{"compound": "ordered Ga0.4Al0.6P0.6As0.4", "space_group": "Cm, No. 8", "system": "neutral As_Al defect (next to 4 P), relative to the pure elements, supercell of 30 atoms", "method": "PET-OMat-S+D3(BJ) (machine-learned potential)", "formation energy E_f [eV]": 2.61}
{"compound": "Si2GeC", "space_group": "P-4m2, No. 115", "method": "PET-OMat-S (machine-learned potential)", "V/N [Å3/atom]": 15.3}